According to vdW-DF3-opt1, Rh1 Ru1 Te4 (#14) (remark: doubtful: it includes the strain energy of another functional's geometry) has an energy of formation of -0.33 eV per atom.
According to LDA, Ag1 Ga1 Hg2 Se4 (#121) (remark: doubtful: it includes the strain energy of another functional's geometry) has an energy of formation of -0.29 eV per atom.